Calculated properties

a mean-field microkinetic model on r2SCAN+rVV10//rev-vdW-DF2 (worse than guessing on published processes) predicts that thermal ALD of TiSi2 by sequential TiBr4 and then SiH3CH3 exposures on Si/Ti-terminated C54-type TiSi2(131) (axes ordered a < b < c) (doses: 10 Pa for 2 s then 100 Pa for 10 s, with 5 s purges) (remark: this model missed its lab check; saturation is unsure, as dense layers rebuild the surface; no growth of TiSi2, with solid C favoured; that may be false, as this functional puts deposition too far uphill) has a net Si growth per cycle (200 °C) of 0.00 atoms/nm², a net Ti growth per cycle (200 °C) of 0.00 atoms/nm², a net Si growth per cycle (300 °C) of 0.00 atoms/nm², a net Ti growth per cycle (300 °C) of 0.00 atoms/nm², a net Si growth per cycle (400 °C) of 0.00 atoms/nm² and a net Ti growth per cycle (400 °C) of 0.00 atoms/nm².